Computed values

tetragonal CsLaPb2O6 (P4/mmm, tetragonal) by DFT (LDA) => DOS within ~0.2 eV of E_F 0.248 states/eV per atom
Cs3RbSe2 (I-42d) by DFT (PBEsol) => ΔE relative to the P-4m2 configuration -1.100 meV atom⁻¹
monoclinic LiBGeS4 (C2, monoclinic) by PET-OMat-S+D3(BJ) (machine-learned potential) => volume per atom 20 Å^3/atom
rhombohedral SrCaLa2CoTe2O12 (R3, rhombohedral) by MACE-MPA-0 (machine-learned potential) (remark: without LO-TO splitting) => ω_max(Γ) 667 cm^-1
orthorhombic B2Al3As4Sb (Imm2, orthorhombic) by PET-OMat-S (machine-learned potential) => volume per atom 21 Å^3/atom
hexagonal Cd3PtGa3Ge2 (P-62m, hexagonal) by PET-MAD-S 1.6 (machine-learned potential) (remark: without LO-TO splitting) => ω_max(Γ) 166 cm^-1
rhombohedral CaZn3Se3Te (R3m, rhombohedral) by evGW0@r²SCAN => calculated min. direct gap 2.181 eV
tetragonal FeAg7 (I4/mmm, tetragonal) by SevenNet-0 (machine-learned potential) => volume per atom 18 Å^3/atom